DFT results

crystal	space group	case	method	remark	result
TaN	P-62m	dissolved Ir, rich limits set by the pure elements or spontaneous vacancies, ignoring other compounds	PBEsol on r2SCAN geometries	not checked against measurements; may not be converged with the cell's size; this route is in doubt	equilibrium activation energy of diffusion as an interstitial, from its most stable site (Ta-rich) 6.78 eV; equilibrium activation energy of diffusion as an interstitial, from its most stable site (N-rich) 9.47 eV
diffusion of the pair of substitutional Cu and a vacancy on Si sites along the coincidence interface of tetragonal WSi2(110) with Ti-terminated TiN(111)	-	4:9 coincidence cell, rotation angle 0.2°, TiN strained by 1.2% and 0.4%	r2SCAN	this method missed its lab check; an idealized interface	migration barrier (along [-111]) 1.81 eV; migration barrier (in the plane, perpendicular to [-111]) 1.81 eV; migration barrier in the easiest direction minus the bulk's 1.24 eV; migration barrier in the easiest direction minus the bulk's, plus the segregation energy 0.60 eV
Q³ α-cristobalite SiO2(101) surface (4.9 SiOH nm⁻²)	-	band of the bend of OH bonded to Hf and Si (one mode per cell) at the reacting site before the step O-HfCl3* + MeOH → O-HfCl2(OMe)* + HCl (earlier: HfCl4 binds at O-H and loses Cl as HCl), A_cell = 1.6 nm²	rev-vdW-DF2	not checked against measurements	infrared intensity (per cell, field normal to the surface) 83 km/mol
adsorbate-free Rh(111)	-	band of the symmetric B-F stretch of F bonded to B (one mode per cell) at the reacting site before the step F* + BF2* → BF3 (earlier: BF3 dissociates at its bond to F), A_cell = 1.0 nm²	rev-vdW-DF2	-	mean length of the stretching bonds 1.355 Å
amorphous Ga-Zn oxide (Ga:Zn = 1:2)	-	O atom (bonded to 1 Ga and 3 Zn; 2.94 Å from the defect) at interstitial H (charge -1; as H on metal; nearest metals Zn at 1.6 Å, Zn at 1.7 Å, Zn at 2.9 Å, Zn at 3.1 Å and Ga at 3.2 Å)	LAK on r2SCAN geometries	such values missed their lab check; a learned potential made the glass; usually not the lowest form at this charge	quadrupole coupling C_Q of ¹⁷O 2.90 MHz
rutile SnO2	P42/mnm	Ga on Sn's site next to Ta on Sn's site, charge +1, spin 1/2, about Cs symmetry, nucleus: Sn with 6 O at 2.03 to 2.21 Å, 2.21 Å from the atom with the most spin	HSE06	-	net spin on the atom (in its Voronoi cell) -0.006 electrons; net s spin on the atom (in its PAW sphere) -0.003 electrons; net p spin on the atom (in its PAW sphere) -0.006 electrons; net d spin on the atom (in its PAW sphere) -0.003 electrons; net f spin on the atom (in its PAW sphere) 0.001 electrons
Al(CH3CH(CH2)CH3)2(CH2CHCH2)/Al-terminated Ni2Al3(10-11)	-	-	r2SCAN+rVV10//rev-vdW-DF2	the same calculation in rev-vdW-DF2 missed its lab check on binding energies; some starts fell apart, so it may be short-lived	harmonic free energy of adsorption at 10 Pa (200 °C) -1.06 eV; harmonic free energy of adsorption at 10 Pa (300 °C) -0.75 eV; harmonic free energy of adsorption at 10 Pa (400 °C) -0.43 eV
amorphous InGaO_x (In/Ga = 1/1)	-	O atom (bonded to 2 In and 2 Ga; 2.54 Å from the defect) at an O vacancy with one H 4.3 Å away (charge -1; as H on metal; the missing O was bonded to 1 In and 2 Ga; the metals nearest to the vacant site are Ga at 1.6 Å, Ga at 1.7 Å, In at 1.8 Å, Ga at 2.7 Å and Ga at 4.2 Å)	r2SCAN	not checked against measurements; a learned potential made the glass; metals trap two of the electrons, and in HSE06 such forms are almost never as stable as charge +1; without the cell's charged background, about 0.2 eV higher per unit of positive charge; with the core hole its sign may differ	initial-state O 1s binding-energy shift (relative to its element's mean in the defect-free film) 0.43 eV; initial-state O 1s binding-energy shift (relative to the same atom without the defect) 0.26 eV
hydroxyl-covered (0001) face of alpha-Al2O3 bearing 15.3 bridged OH groups per square nanometre	-	C atom (in a molecule with no bond to the surface; bonded to H, 2 C and Pt; one of 4 alike) of intact adsorbed Pt(MeCp)Me3, at a coverage of 0.73/nm²	PBEsol ΔSCF on r2SCAN+rVV10 geometries	not checked against measurements	core-level C 1s binding-energy shift (relative to C bonded to H, 2 C and Pt in gaseous Pt(MeCp)Me3, a mean over 4 such atoms) -0.85 eV
a C dangling bond (backed by three C) near the interface of SiO2 on diamond(111)	-	0.7 Å into the diamond from interface 1, total charge 0, reaction: C• + H2O → C-OH + H	RPBE	one path at one site in one model; an end point may not be fully relaxed; not checked against measurements	energy of the initial state relative to the neutral dangling bond alone and H2O in the gas 0.39 eV; energy of the transition state relative to the neutral dangling bond alone and H2O in the gas 3.78 eV; energy of the final state relative to the neutral dangling bond alone and H2O in the gas 3.19 eV
Si vacancy on the Si/W-terminated (110) surface of C11b WSi2	-	surface reconstruction not considered	r2SCAN	not checked against measurements; this ideal face wouldn't be stable in equilibrium	Vineyard attempt frequency (across [-110]) 9.4 THz; magnitude of the saddle's imaginary frequency (across [-110]) 1.3 THz
cubic platinum (Pt)	Fm-3m	Fe solute atom at the (111) surface, referenced to iron replacing a surface-layer platinum atom in the middle of the terrace, one solute per 8.3 Å of step, on unreconstructed vicinal (332) with terraces of width 12.8 Å and close-packed B steps exposing triangular microfacets	LDA on rescaled PBEsol geometries	not checked against measurements	site energy (in place of a step-edge Pt atom) -0.06 eV; site energy (in place of a top-layer Pt atom at the step's foot) -0.03 eV; site energy (attached to the step as an adatom, with the extra Pt atom at the bulk's energy) 0.38 eV; site energy (as an adatom on the terrace, with the extra Pt atom at the bulk's energy) 1.16 eV